{"formula": "ZrSiTe", "sg": "P4/nmm", "case": "(100) in-plane biaxial strain of +0.5%", "xc": "r2SCAN+rVV10", "strain energy Es [meV atom⁻¹]": 0.442, "mean in-plane stress σ∥ (positive = tensile) [GPa]": 0.662}
{"formula": "CrTi2N3", "sg": "C2/c", "xc": "r²SCAN", "density of states N(E) averaged over approximately EF ± 0.4 eV [states/eV per atom]": 0.436, "DOS spin polarization near EF [%]": 10.87, "maximum spin magnetic moment on a single atom [μ_B]": 2.477}
{"formula": "ordered Sn0.25Si0.75", "sg": "P3m1", "xc": "PBE", "mean atomic volume [A^3/atom]": 24.0}
{"formula": "delta-NbN", "xc": "revPBE", "density of states N(E) averaged over approximately EF ± 0.2 eV [states/eV per atom]": 0.456, "⟨vF⟩ [10⁵ m/s]": 8.621}